Calculated properties

HSE06 hybrid DFT predicts that a pair made of B replacing Si and Al replacing Si (B$_{Si}$–Al$_{Si}$) in sinoite (Si$_2$N$_2$O) (lowest-energy configuration for each charge state) (remark: the supercell may bias an open shell's anisotropy; a charge isn't stable at this strain; not checked against measurements) has a change in formation energy at +2% biaxial strain in the (001) plane (charge +1, Fermi level at the valence band top) of 166 meV.

HSE06 hybrid DFT gives a pair made of a Li interstitial defect and Sn replacing Si (Li$_{i}$–Sn$_{Si}$) in quartz (SiO$_2$) [#154] (lowest-energy configuration for each charge state) (remark: the supercell may bias an open shell's anisotropy; it may have changed its form; not checked against measurements) a change in formation energy at +2% biaxial strain in the (001) plane (charge 0) of -373 meV.